First-principles data

Q: What does PBEsol on rescaled r2SCAN geometries give for an added oxygen atom in amorphous W36Si14N50 (in one cell, at the highest saddle of the easiest endless path, with nearby atoms Si 1.80, W 2.03, W 2.13 Å away, without zero-point energy) (remark: not checked against measurements; for H in metallic glasses such barriers are mostly above the measured ones; a learned potential made the glass)?
A: The permeation activation energy (per atom, referenced to gas-phase triplet O2) is -0.83 eV and the activation energy for diffusion is 3.03 eV.

Task: estimate the r²SCAN result for an interstitial silicon atom in HfZrO4 in P21 (ordered alloy).
Answer: closest silicon–oxygen distance, charge state +4 1.75 angstrom, closest silicon–oxygen distance, charge state +2 1.73 angstrom, closest silicon–oxygen distance, charge state 0 1.71 angstrom and closest silicon–oxygen distance, charge state -2 1.76 angstrom

Task: estimate the harmonic transition-state theory on rev-vdW-DF2 result for the reaction Cu(hfac)(vtms)* → Cu(hfac)* + vtms* on Al-terminated θ-CuAl2(001) (hfac: hexafluoroacetylacetonate, vtms: vinyltrimethylsilane, SiC5H12) (remark: this method missed its lab check on barriers; it probably has a faster way to split; only an estimate, as no saddle converged).
Answer: log10(kf/s⁻¹) at 200 °C 3.4, log10(kf/s⁻¹) at 300 °C 5.2, log10(kf/s⁻¹) at 400 °C 6.6, common logarithm of the rate constant of the back reaction in s⁻¹ per site, at 300 °C and unit coverages -3.4 and base-10 logarithm of the reactive sticking coefficient at 300 °C 0.0

Task: estimate the transition-state theory on r2SCAN+rVV10 result for the reaction BuSH → SBu* + H* (by S-H scission, with the H going to the surface's O; BuSH = butanethiol) on W(110), with half a layer of O in threefold hollows (2×1) (1.13 nm² cell, gas at 10 Pa) (remark: this method missed its lab check on sticking probabilities; with estimated vibrations).
Answer: log10(A / s⁻¹) for the reaction from the adsorbed state at 250 °C 13.0 and log10 of the first-order rate constant for reaction of the adsorbed species, in s⁻¹, at 250 °C 10.1

Q: What does a collision-limit estimate on ωB97M-V//PBE0-D3(BJ) give for the gas-phase reaction GaCl2(OH) → GaCl(OH) + Cl (remark: not checked against measurements)?
A: The upper bound on log10(k∞/s⁻¹) at 200 °C is -28.1, the upper bound on log10(k∞/s⁻¹) at 300 °C is -20.3 and the upper bound on log10(k∞/s⁻¹) at 400 °C is -14.8.

Task: estimate the LC-ωPBE-D3(BJ)/SMD//B3LYP-D4 result for the reaction of H2O2 with Si(GeH3)2(SiH3)(SiH2OH) in water to give H2O and Si(GeH3)2(SiH3)(OSiH2OH) (purely implicit solvation in pure water, undissociated molecules at 1 M) (remark: checked against only a few measurements).
Answer: Gibbs free energy of reaction at 25 °C -489.8 kJ/mol

Task: estimate the r²SCAN result for the carbon–hydrogen complex (C_i–H_i) in 4H-SiC in P63mc (4H polytype, charge -1, on the C site with 4 Si at 1.88 to 1.90 Å, atom: C with 1 H at 1.09 Å, 1 C at 1.47 Å and 2 Si at 1.72 to 1.84 Å, part of the defect).
Answer: ground-state Bader charge of C -1.32 e

Q: What does r2SCAN-D4//PBE0-D3(BJ) give for the gas-phase reaction SnMe3(iPr) → SnHMe3 + propene (remark: not checked against measurements)?
A: The one-step enthalpic barrier at 298 K is 305.2 kJ/mol.

Task: estimate the LAK on r2SCAN geometries result for an O atom (bonded to 3 Ga at 1.86 to 1.92 Å) in amorphous In-Ga-Zn oxide (In:Ga:Zn = 1:4:1) (defect-free, quenched sample 2) (remark: such values missed their lab check; a learned potential made the glass).
Answer: C_Q (e²qQ/h) of ¹⁷O 5.30 MHz

Task: estimate the r²SCAN result for an O atom (bonded to 1 In and 2 Ga at 1.81 to 2.10 Å) in low-density a-InGaZnO4 model with ρ = 5.24 g·cm⁻³ (no defects, quench #7) (remark: such values missed their lab check; a learned potential made the glass).
Answer: C_Q (e²qQ/h) of ¹⁷O 4.54 MHz and quadrupolar asymmetry 0.43

Task: estimate the r2SCAN+rVV10 result for the etch step (*O)2SiF2 + PF5(g) → (*O)SiF3 + *OPF4 (PF5 breaking the Si-O back bond; once the site has reacted with 1 HF) on hydroxylated (101) face of α-cristobalite (SiO2) bearing 4.9 Q³ silanols per nm² (lateral cell size: 1.63 nm²).
Answer: ZPE correction to the activation energy from the adsorbed state 0.02 eV, transition-state ZPVE relative to that of the separated reactants 0.03 eV, vibrational zero-point correction to ΔE_ads of the unreacted molecule 0.01 eV and ΔZPE of reaction, from isolated reactants to product 0.03 eV

Q: What does RPBE//rev-vdW-DF2 give for CCN* → CN* + C* on Rh(211)?
A: The forward activation barrier from the adsorbed reactant is 0.85 eV.

Task: estimate the HISS result for interstitial H near the interface of nitrided SiO2 on 4H-SiC(11-20) (1.5 Å into the amorphous SiO2 from interface 2, bonded to 1 N at charge +1, bonded to 1 Si at charge -1, Fermi level at the VBM of 4H-SiC, against H2 molecules) (remark: one site in one model; the defect moves or rebonds away from this site; not checked against measurements).
Answer: E^f (q = 0) 2.13 eV

Task: estimate the r2SCAN+rVV10//rev-vdW-DF2 result for CH3O* → HCHO* + H* on the Si-terminated NbSi2(10-12) surface (remark: the same calculation in rev-vdW-DF2 missed its lab check).
Answer: forward activation barrier from the adsorbed reactant 1.51 eV

Q: What does r²SCAN give for polar Pca2₁ ZrO2 containing Lu on 6.25% of cation sites together with compensating O-site vacancies on 1.56% of O sites ((001) film, -2% biaxial strain, Zr30Lu2O63 SQS cell, single domain, axis 1 = long axis, axis 3 ∥ P (fluorite reference)) (remark: not checked against measurements; functionals disagree widely)?
A: The clamped-film piezoelectric coefficient d33,f along the film normal is -1.44 pm/V.

Q: What does r2SCAN-D4//PBE0-D3(BJ) give for the gas-phase reaction Cu(NMe2) → Cu + NMe2 (remark: not checked against measurements)?
A: The bond dissociation enthalpy (BDE) at 298 K is 189.8 kJ/mol.